{"formula": "CaEuU2O8", "sg": "No. 166", "xc": "r2SCAN", "Fermi-level density of states g(EF) in the presence of SOC [per eV per atom]": 0.66}
{"formula": "Pr2Bi", "sg": "No. 139", "xc": "r2SCAN+rVV10", "remark": "4f levels left out", "Fermi-level density of states g(EF) in the presence of SOC [per eV per atom]": 0.80}